DFT results

surface decomposition of HN(CH$_{3}$)$_{2}$* to N(CH$_{3}$)$_{2}$* + H* on the Al termination of θ-CuAl$_{2}$(001) / harmonic transition-state theory on RPBE//rev-vdW-DF2 / log10 k$_{f}$(200 °C) in s⁻¹: 4.9 / log10 k$_{f}$(300 °C) in s⁻¹: 6.4 / log10 k$_{f}$(400 °C) in s⁻¹: 7.4 / base-10 logarithm of the per-site reverse rate constant in s⁻¹ at 300 °C and unit coverages: 6.5 / log10 of the reaction probability per gas-surface collision at 300 °C: -6.4
the reaction MoH(Cp)* → Mo(Cp)* + H* on Mo/N-terminated β-Mo2N(001) / harmonic transition-state theory on RPBE//rev-vdW-DF2 / log10 k$_{f}$(200 °C) in s⁻¹: 10.2 / log10 k$_{f}$(300 °C) in s⁻¹: 10.8 / log10 k$_{f}$(400 °C) in s⁻¹: 11.3 / base-10 logarithm of the per-site reverse rate constant in s⁻¹ at 300 °C and unit coverages: 10.6
the reaction CH3OH* → CH3O* + H* on Mo(321) / harmonic transition-state theory on r²SCAN+rVV10//rev-vdW-DF2 (remark: the same calculation in rev-vdW-DF2 missed its lab check on barriers) / log10 k$_{f}$(200 °C) in s⁻¹: 10.9 / log10 k$_{f}$(300 °C) in s⁻¹: 11.3 / log10 k$_{f}$(400 °C) in s⁻¹: 11.6 / base-10 logarithm of the per-site reverse rate constant in s⁻¹ at 300 °C and unit coverages: -5.9 / log10 of the reaction probability per gas-surface collision at 300 °C: 0.0
the reaction RuO(EtCp)* → RuO* + (EtCp)* on Ru(0001) / harmonic transition-state theory on rev-vdW-DF2 (remark: this method missed its lab check on barriers; DFT didn't follow the whole path) / log10 k$_{f}$(200 °C) in s⁻¹: 1.3 / log10 k$_{f}$(300 °C) in s⁻¹: 3.2 / log10 k$_{f}$(400 °C) in s⁻¹: 4.5 / base-10 logarithm of the per-site reverse rate constant in s⁻¹ at 300 °C and unit coverages: 1.3
CH$_{2}$CHCH$_{2}$O* + O* → CH$_{2}$CHCHO* + OH* step on the (111) surface of Rh / harmonic transition-state theory on r²SCAN+rVV10//rev-vdW-DF2 (remark: the same calculation in rev-vdW-DF2 missed its lab check on barriers; the slab's lower magnetic state isn't used) / log₁₀(k$_{1}$/s⁻¹), forward step, per site with θ = 1 for each adsorbed reactant, T = 200 °C: 1.8 / log₁₀(k$_{1}$/s⁻¹), forward step, per site with θ = 1 for each adsorbed reactant, T = 300 °C: 3.8 / log₁₀(k$_{1}$/s⁻¹), forward step, per site with θ = 1 for each adsorbed reactant, T = 400 °C: 5.2 / base-10 logarithm of the per-site reverse rate constant in s⁻¹ at 300 °C and unit coverages: -0.9
loss of one I atom from adsorbed TiNI$_{2}$ to the N/Ti-terminated TiN(100) surface, leaving TiNI* and I* / harmonic transition-state theory on RPBE//rev-vdW-DF2 (remark: the saddle has no imaginary mode on a rigid slab) / log10 k$_{f}$(200 °C) in s⁻¹: -1.7 / log10 k$_{f}$(300 °C) in s⁻¹: 0.8 / log10 k$_{f}$(400 °C) in s⁻¹: 2.5 / base-10 logarithm of the per-site reverse rate constant in s⁻¹ at 300 °C and unit coverages: 7.3
reaction MoF6* + Si* → MoF5* + SiF* on Si-terminated tetragonal MoSi2(112) precovered with 16.9 Si per nm², supercell area of 1.24 nm² / harmonic transition-state theory on optB88-vdW//rev-vdW-DF2 (remark: the same calculation in rev-vdW-DF2 missed its lab check on clean surfaces' barriers; the layer rearranges into a lower form than its reference; the surface itself rearranges; the layer has a lower arrangement that the search missed; the path may rise further; only an estimate, as no saddle converged; may be too fast, as any rise to the separated fragments isn't counted) / log₁₀(k$_{1}$/s⁻¹), forward step, per site with θ = 1 for each adsorbed reactant, T = 200 °C: -3.1 / log₁₀(k$_{1}$/s⁻¹), forward step, per site with θ = 1 for each adsorbed reactant, T = 300 °C: -0.3 / log₁₀(k$_{1}$/s⁻¹), forward step, per site with θ = 1 for each adsorbed reactant, T = 400 °C: 1.6
CH$_{2}$C(O)N* fragmentation step giving CH$_{2}$* + NCO* on an Cu(111) slab / harmonic transition-state theory on optB88-vdW//rev-vdW-DF2 (remark: the same calculation in rev-vdW-DF2 missed its lab check on barriers) / log10 k$_{f}$(200 °C) in s⁻¹: 6.1 / log10 k$_{f}$(300 °C) in s⁻¹: 7.5 / log10 k$_{f}$(400 °C) in s⁻¹: 8.5 / base-10 logarithm of the per-site reverse rate constant in s⁻¹ at 300 °C and unit coverages: 2.8
SiH$_{4}$* dissociation to SiH$_{3}$* + H* over Br-precovered (8.8 nm⁻²), Si-terminated C54-TiSi$_{2}$(111), supercell area of 1.36 nm² / harmonic transition-state theory on r²SCAN+rVV10//rev-vdW-DF2 (remark: the same calculation in rev-vdW-DF2 missed its lab check on clean surfaces' barriers; the surface itself rearranges; the layer rearranges into a lower form than its reference; the layer has a lower arrangement that the search missed; the barrier may be too high, as the path starts above the reactants' lowest state; counts from the reactant's rearranged layer; the top may be too high, as its layer is in a higher form than the reactant's; the search may have missed a lower arrangement of the layer; may include a further rebuilding of the surface; the layer is metastable) / log10 k$_{f}$(200 °C) in s⁻¹: -1.3 / log10 k$_{f}$(300 °C) in s⁻¹: 0.8 / log10 k$_{f}$(400 °C) in s⁻¹: 2.2
reaction Co(iPr-amd)* + H* → Co* + HiPr-amd* on Si-terminated CoSi2(111), HiPr-amd: N,N'-diisopropylacetamidine, iPr-amd: N,N'-diisopropylacetamidinate / harmonic transition-state theory on r²SCAN+rVV10//rev-vdW-DF2 (remark: the same calculation in rev-vdW-DF2 missed its lab check on barriers; the saddle is only one stage's, and another may be higher; DFT didn't follow the whole path) / log₁₀(k$_{1}$/s⁻¹), forward step, per site with θ = 1 for each adsorbed reactant, T = 200 °C: 1.8 / log₁₀(k$_{1}$/s⁻¹), forward step, per site with θ = 1 for each adsorbed reactant, T = 300 °C: 3.8 / log₁₀(k$_{1}$/s⁻¹), forward step, per site with θ = 1 for each adsorbed reactant, T = 400 °C: 5.2 / base-10 logarithm of the per-site reverse rate constant in s⁻¹ at 300 °C and unit coverages: 7.8
elementary step cyclo[CCCH$_{2}$CH$_{2}$CCHCH$_{2}$CH]* → cyclo[CCCH$_{2}$CHCCHCH$_{2}$CH]* + H* on the Ir(111) surface / harmonic transition-state theory on rev-vdW-DF2 (remark: this method missed its lab check on barriers) / log10 k$_{f}$(200 °C) in s⁻¹: 6.7 / log10 k$_{f}$(300 °C) in s⁻¹: 7.8 / log10 k$_{f}$(400 °C) in s⁻¹: 8.6 / base-10 logarithm of the per-site reverse rate constant in s⁻¹ at 300 °C and unit coverages: 7.2
elementary step *NH$_{2}$ + *O → *NH + *OH on the Si-terminated RhSi(011) surface (MnP structure, b < a < c) / harmonic transition-state theory on rev-vdW-DF2 (remark: this method missed its lab check on barriers) / log₁₀(k$_{1}$/s⁻¹), forward step, per site with θ = 1 for each adsorbed reactant, T = 200 °C: 10.9 / log₁₀(k$_{1}$/s⁻¹), forward step, per site with θ = 1 for each adsorbed reactant, T = 300 °C: 11.3 / log₁₀(k$_{1}$/s⁻¹), forward step, per site with θ = 1 for each adsorbed reactant, T = 400 °C: 11.5 / base-10 logarithm of the per-site reverse rate constant in s⁻¹ at 300 °C and unit coverages: 13.1
CH$_{2}$C(a) → CHC(a) + H(a) on the (110) face of CsCl-prototype RuSi terminated by both Ru and Si / harmonic transition-state theory on optB88-vdW//rev-vdW-DF2 (remark: the same calculation in rev-vdW-DF2 missed its lab check on barriers) / log10 k$_{f}$(200 °C) in s⁻¹: -1.6 / log10 k$_{f}$(300 °C) in s⁻¹: 1.1 / log10 k$_{f}$(400 °C) in s⁻¹: 2.9 / base-10 logarithm of the per-site reverse rate constant in s⁻¹ at 300 °C and unit coverages: 7.1
Al(C$_{2}$H$_{5}$)$_{2}$(CH$_{3}$O)* → Al(C$_{2}$H$_{5}$)$_{2}$* + CH$_{3}$O* on Al-terminated Al$_{3}$Ta(110) / harmonic transition-state theory on rev-vdW-DF2 (remark: this method missed its lab check on barriers) / log10 k$_{f}$(200 °C) in s⁻¹: 8.2 / log10 k$_{f}$(300 °C) in s⁻¹: 9.0 / log10 k$_{f}$(400 °C) in s⁻¹: 9.6 / base-10 logarithm of the per-site reverse rate constant in s⁻¹ at 300 °C and unit coverages: 12.7 / log10 of the reaction probability per gas-surface collision at 300 °C: 0.0
SiClN(CH$_{3}$)$_{2}$* → N(CH$_{3}$)$_{2}$* + SiCl* on Si-terminated TaSi$_{2}$(10-12) / harmonic transition-state theory on RPBE//rev-vdW-DF2 / log10 k$_{f}$(200 °C) in s⁻¹: 10.2 / log10 k$_{f}$(300 °C) in s⁻¹: 10.7 / log10 k$_{f}$(400 °C) in s⁻¹: 11.1 / base-10 logarithm of the per-site reverse rate constant in s⁻¹ at 300 °C and unit coverages: 8.5
the reaction Al(CH3CH(CH2)CH3)2* + RhCl(CO)2* → Al(CH3CH(CH2)CH3)2Cl* + Rh(CO)2* on Al/Rh-terminated RhAl(110) / harmonic transition-state theory on r²SCAN+rVV10//rev-vdW-DF2 (remark: the same calculation in rev-vdW-DF2 missed its lab check on barriers) / log₁₀(k$_{1}$/s⁻¹), forward step, per site with θ = 1 for each adsorbed reactant, T = 200 °C: 7.7 / log₁₀(k$_{1}$/s⁻¹), forward step, per site with θ = 1 for each adsorbed reactant, T = 300 °C: 8.5 / log₁₀(k$_{1}$/s⁻¹), forward step, per site with θ = 1 for each adsorbed reactant, T = 400 °C: 9.1